Crystal, Space group, System, Method, Result
Cs1 In1 Se2, #119, -, PBEsol, enthalpy of formation -0.88 eV per atom
TaSnSe2, P-6m2, "-2.25% uniaxial strain along [1-100], other dimensions held", MACE-MPA-0 (machine-learned potential), lowest optical phonon frequency at Γ (imaginary shown as negative) 24.60 cm^-1
TlSe-type In₀.₅Ga₀.₅Se, -, -, LDA, volume per atom 23.8 A^3/atom
Pt1 S10 Sn2 Zr2, #164, -, DD-r2SCANH, "computed direct gap Eg,dir 2.166 eV"
ZrSn2, Fddd, -, PBEsol, D(E) averaged from about 0.2 eV below to about 0.2 eV above EF 0.356 states/eV per atom; orientationally averaged unscreened plasma frequency 4.574 eV; ρ × λ (directional average) 17.75 10⁻¹⁶ Ω m²
ordered In₀.₂₅Ga₀.₂₅Al₀.₅N, #12, pressure: 7.5 GPa, PET-MAD-S 1.6+D3(BJ) (machine-learned potential), volume per atom 9.2 A^3/atom
C1 Co2 Ni1 Sc1, #123, -, HSE06, computed band gap 0.00 eV
ordered Mg₀.₂Hg₀.₈S₀.₂Te₀.₈, #119, -, HSE06, volume per atom 33.0 A^3/atom